Computed values

Within DFT-LDA, the Zn₅Ir₆Ge(010) surface [Cmmm, no. 65] (slab thickness = 19.1 Å) (remark: doubtful: it includes the strain energy of another functional's geometry) is found to have a surface energy per unit area of 2.6 J/m².
Within HSE06 hybrid DFT, Zn₂CuPt₉ [P4/mmm, no. 123] is found to have a bulk elastic modulus of 235 GPa.
Within r2SCAN meta-GGA, Ta₂Zr₃C₅ [C2/m, no. 12] is found to have a cell volume per atom of 12 Å³ per atom.
The (110) surface of Ba2SrMg [P4/mmm] (12.2 Å film) was studied in HSE06 hybrid DFT, where its workfunction equals 2.5 eV.
A neutral Hf interstitial in HfZrS3Te [P2/m] (24-atom cell) was studied in rVV10, where its largest host-atom relaxation distance equals 0.240 Å.
A neutral Mn-on-Rh antisite defect (Mn_{Rh}) (next to 2 Ge and 6 Mn) in Rh₃Mn₂Ge [P3̄m1, no. 164] (36 atoms per supercell, pure elements as reference) was studied in r2SCAN meta-GGA (remark: doubtful: it includes the strain energy of another functional's geometry), where its formation enthalpy equals 1.6 eV.
the Pd₇Ti(100) surface [I4/mmm, no. 139] (slab thickness = 9.7 Å) was studied in r2SCAN meta-GGA, where its avg. NN distance r_NN equals 2.666 Å, its geometric slab thickness excluding atomic radii equals 7.921 Å and its shortest interatomic distance d_min equals 2.552 Å.
Within r2SCAN meta-GGA, Te substituting for S in a sheet of HfS2 (1 in 24) is found to have an ionization potential (IP) of 6.5 eV.